At the r2SCAN level, amorphous Ta$_4$N with one added K atom (relaxed from the largest voids, mean over sites) (remark: a learned potential made the glass) shows a Bader charge of K at the saddle point of the lowest-barrier hop of 0.46 e, a K Bader volume in the transition state for the lowest-barrier migration hop of 14.1 Å3, a K magnetic moment at the saddle point of the easiest hop of 0 μ_B and a d$_{min}$(K–X), X = any atom, at the lowest-energy-barrier saddle point of 2.50 Å.

At the r²SCAN+rVV10 level, an antiparallel bilayer of CdI2-type ZnBr2 on SnS2 with its upper layer shifted 1/6 of the cell's long diagonal from AbC CbA stacking (sites lettered from the bottom, anions in capitals, strained to a common lattice, AbC AcB is at 1/3) (remark: not checked against measurements) shows an E$_{tot}$ − E$_{tot}$(AbC AcB stacking) of 38.41 meV per unit cell, an interlayer spacing d (between the facing atomic planes) of 3.558 Å and a potential step ΔV (upper minus lower vacuum) of 43.4 mV.

According to r²SCAN+rVV10//rev-vdW-DF2, the reaction AlI* → Al* + I* on Al-terminated D023-ZrAl3(110) (remark: this method puts whole depositions too far uphill) has a reaction energy with each species adsorbed separately of -0.40 eV.

At the r2SCAN level, a Ga atom (bonded to 4 O; 3.37 Å from the defect) at an O vacancy (charge 0; the missing O was bonded to 3 Ga; nearest metals Ga at 1.5 Å, Ga at 1.7 Å, Ga at 2.4 Å, Ga at 3.1 Å and Ga at 3.4 Å) in non-crystalline Ga-Zn oxide of metal composition Ga:Zn = 5:1 (remark: not checked against measurements; a learned potential made the glass; with the core hole its sign may differ) shows a Ga 1s binding energy shift in the initial-state approximation, relative to the Ga mean in the pristine film of 0.48 eV and a defect-induced initial-state shift in the Ga 1s binding energy of the same atom of 0.22 eV.